First-principles data

| compound | space group | theory | intraband plasma frequency [eV] | root mean square (RMS) electron velocity on the Fermi surface [×10⁵ m/s] | ρλ [×10⁻¹⁶ Ω m²] | smallest intraband plasma frequency [eV] | ħω_p (max) [eV] | ρλ product along the best axis [×10⁻¹⁶ Ω m²] |
|---|---|---|---|---|---|---|---|---|
| Co₂InLa₆ | C2/m | DFT (r2SCAN) | 2.68 | 3.46 | 25.4 | 2.36 | 2.99 | 22.3 |
| As₄Ca₃Pd₂ | C2/m | DFT (r2SCAN) | 3.40 | 5.09 | 25.3 | 1.85 | 4.58 | 16.4 |
| HfCoCu | Cmcm | DFT (r2SCAN) | 4.07 | 3.41 | 11.5 | 3.60 | 4.33 | 9.36 |
| Ba₂Sn₂Zn | C2/m | DFT (r2SCAN) | 0.94 | 4.75 | 280 | 0.71 | 1.22 | 174 |
| K₂LiO₆Pt₂ | C2/m | DFT (r2SCAN) | 1.10 | 1.16 | 51.1 | 0.29 | 1.48 | 28.5 |
| Y2Pd5Cu5 | Pmmm | DFT (r2SCAN) | 4.56 | 6.90 | 16.8 | 4.18 | 4.78 | 15.7 |
| MgMnAu2 | P4/mmm | DFT (r2SCAN) | 7.40 | 10.1 | 9.75 | 7.26 | 7.68 | 9.01 |
| AuRhZr₂ | P4/mmm | DFT (r2SCAN) | 4.51 | 4.36 | 11.3 | 2.48 | 5.24 | 8.39 |
| Hf₂Pd₉Pt | P4/mmm | DFT (r2SCAN) | 3.42 | 3.62 | 19.6 | 2.08 | 3.93 | 15.1 |
| Hf₃Sc₅ | Pmm2 | DFT (r2SCAN) | 2.16 | 2.23 | 24.8 | 1.73 | 2.78 | 15.5 |
| Fe₁₂Mg₂P₇ | Pm | DFT (r2SCAN) | 1.21 | 1.29 | 47.2 | 0.94 | 1.47 | 34.0 |
| B₂Ru₂Th | Fddd | DFT (r2SCAN) | 3.44 | 4.90 | 21.3 | 2.89 | 4.11 | 15.3 |